Calculated properties

At the LDA level, indium substituting for cadmium (InCd) (site 2 of 2) in MgCd2Zn3O6 (P3m1) (substituted fraction x = 1/6) shows a calculated gap between filled and empty levels of 0.000 eV.
At the PBE level, a neutral Sb-on-As antisite (next to 3 Al and 1 In) in In4AlAs2Sb3 (Cm) (30-atom cell) shows a calculated gap between filled and empty levels of 0.000 eV.